DFT results

* SiO2 in R-3: DFT-r2SCAN net magnetization 0.00 Bohr magnetons per atom
* Ni2GaSi3 in R-3m: DFT-r2SCAN net magnetization 0.00 Bohr magnetons per atom
* Ba2PdGaSi2 in Pmm2: optB88-vdW net magnetization 0.00 Bohr magnetons per atom
* OsPTe in P21/c: DFT-r2SCAN net magnetization 0.00 Bohr magnetons per atom
* GeOsS in Pmn21: r2SCAN+rVV10 net magnetization 0.00 Bohr magnetons per atom
* MgNiMnO4 in Imma: r2SCAN+U net magnetization 0.14 Bohr magnetons per atom
* Sr4Pb3Cu2S8 in C2/m: DFT-r2SCAN net magnetization 0.00 Bohr magnetons per atom
* Ba7MgIr8F48 in P1: DFT-r2SCAN (remark: the magnetic order is undecided) net magnetization 0.12 Bohr magnetons per atom